Computed values

formula & space group & method & remark & ΔE$_{mix}$ vs. Immm CsPS$_3$ and Immm CsPO$_3$ [meV/atom] \\
\hline
Cs$_2$P$_2$SO$_5$ & Imm2 & MACE-MPA-0+D3(BJ) (machine-learned potential) & doubtful: the cell and its end members may not have kept one structure & 45.37 \\